| Compound | Case | Functional | Remark | Closest bonding distance of adsorbate H to surface Ga [Å] | Maximum change in Ge–H bond length upon adsorption [Å] |
|---|---|---|---|---|---|
| GeH4 on β-Ga2O3(010) with a fluorinated surface of 2.9 terminal and 8.7 bridging F per nm² | undissociated, 0.73 molecules/nm² | r²SCAN+rVV10 | the surface is metastable, as it has a lower form | 1.80 | 0.065 |